monoclinic Bi1 Sb1 Se1 Te2 (Cm, monoclinic) | PET-MAD-S 1.6+D3(BJ) (machine-learned potential) | mean atomic volume 32.0 Å³/atom